When In5MnPt6 [Immm] is calculated with DFT (r2SCAN), the ρ is 14.41 g cm⁻³, the nearest-neighbor distance averaged over all atoms is 2.779 Å, the a is 4.492 Å, the unit cell dimension b is 6.797 Å, the lattice constant c is 13.58 Å and the average In-site bond length (12 nearest neighbors) is 2.954 Å.

We ran HSE06+D3 on carbon dioxide [P42/mnm] (P41212 before optimization) and found that its ρ is 1.607 g cm⁻³, its nearest-neighbor distance averaged over all atoms is 1.162 Å, its a is 4.345 Å, its lattice constant c is 4.818 Å and its shortest C nearest-neighbor distance is 1.162 Å. In experiments on CO2 (solid, Pa-3), the density is 1.56 g/cm³ (solid).

We ran r2SCAN+rVV10 on W2TiTe6 [P-6m2] and found that its ρ is 7.982 g cm⁻³, its nearest-neighbor distance averaged over all atoms is 2.740 Å, its a is 3.600 Å, its lattice constant c is 21.89 Å and its average Te-site bond length (3 nearest neighbors) is 2.740 Å.

When EuF3 [P63/m] is calculated with DFT (PBEsol), the ρ is 6.127 g cm⁻³, the nearest-neighbor distance averaged over all atoms is 2.319 Å, the a is 5.979 Å, the lattice constant c is 3.658 Å and the average F-site bond length (11 nearest neighbors) is 2.641 Å. In experiments on EuF3 (orthorhombic YF3 type, Pnma), the density is 6.793 g/cm³ (X-ray density, X-ray diffraction).

When WCo3Si5 [I-4m2] is calculated with DFT (r2SCAN), the ρ is 7.036 g cm⁻³, the nearest-neighbor distance averaged over all atoms is 2.326 Å, the a is 3.805 Å, the lattice constant c is 16.33 Å and the average W-site bond length (4 nearest neighbors) is 2.342 Å.

When Ta2W3 [I4/mmm] is calculated with DFT (r2SCAN), the ρ is 18.27 g cm⁻³, the nearest-neighbor distance averaged over all atoms is 2.759 Å, the a is 3.209 Å, the lattice constant c is 16.12 Å and the avg. 1NN shell distance (W site) is 2.921 Å.

When In4SnTe4 [Pa-3] is calculated with hybrid DFT (HSE06), the ρ is 5.719 g cm⁻³, the nearest-neighbor distance averaged over all atoms is 2.825 Å, the a is 13.62 Å and the average Te-site bond length (3 nearest neighbors) is 2.855 Å.

We ran DFT (PBEsol) on Ba4SiI4 [C2/m] and found that its ρ is 4.323 g cm⁻³, its nearest-neighbor distance averaged over all atoms is 3.333 Å, its a is 16.64 Å, its unit cell dimension b is 4.880 Å, its lattice constant c is 11.77 Å and its β (conventional cell) is 119.2 deg.

When HfV2Te4 [C2/m] is calculated with DFT (PBEsol) (remark: not the ground state), the ρ is 7.758 g cm⁻³, the nearest-neighbor distance averaged over all atoms is 2.750 Å, the a is 13.94 Å, the unit cell dimension b is 3.989 Å, the lattice constant c is 7.032 Å and the β (conventional cell) is 120.0 deg.

We ran DFT (r2SCAN) on Sr3Ca3Pb10 [C2] and found that its ρ is 7.937 g cm⁻³, its nearest-neighbor distance averaged over all atoms is 3.282 Å, its a is 8.691 Å, its unit cell dimension b is 10.75 Å, its lattice constant c is 10.99 Å and its β (conventional cell) is 90.68 deg.

When Mg2Al [Cmcm] is calculated with DFT (r2SCAN), the ρ is 2.096 g cm⁻³, the nearest-neighbor distance averaged over all atoms is 2.931 Å, the a is 9.196 Å, the unit cell dimension b is 5.191 Å, the lattice constant c is 5.020 Å and the shortest Al nearest-neighbor distance is 2.931 Å.

We ran hybrid DFT (HSE06) on SrPtF6 [Fm-3m] (+4.5% (001) biaxial strain) and found that its ρ is 3.722 g cm⁻³, its nearest-neighbor distance averaged over all atoms is 1.998 Å, its shortest bond length from Sr to its first coordination sphere is 2.372 Å, its longest Sr bond length in the first coordination shell is 2.580 Å and its (001) out-of-plane strain is -0.743 %.

We ran DFT (r2SCAN) on CaOsPtSi2 [I-4m2] and found that its ρ is 9.430 g cm⁻³, its nearest-neighbor distance averaged over all atoms is 2.561 Å, its a is 4.108 Å, its lattice constant c is 10.05 Å and its average Os-site bond length (4 nearest neighbors) is 2.411 Å.

We ran DFT (r2SCAN) on Sr3Zn6Al3PbGe2 [Fmm2] and found that its ρ is 5.633 g cm⁻³, its nearest-neighbor distance averaged over all atoms is 2.730 Å, its a is 6.237 Å, its unit cell dimension b is 18.73 Å, its lattice constant c is 10.99 Å and its average Al-site bond length (5 nearest neighbors) is 2.599 Å.

We ran DFT (r2SCAN) on Nb4HgAlC2 [P-6m2] and found that its ρ is 8.505 g cm⁻³, its nearest-neighbor distance averaged over all atoms is 2.369 Å, its a is 3.163 Å, its lattice constant c is 14.04 Å and its average Hg-site bond length (12 nearest neighbors) is 3.095 Å.

We ran hybrid DFT (HSE06) on CsLiTeSe [P3m1] and found that its ρ is 3.891 g cm⁻³, its nearest-neighbor distance averaged over all atoms is 2.920 Å, its a is 4.838 Å, its lattice constant c is 7.294 Å and its average Li-site bond length (6 nearest neighbors) is 3.071 Å.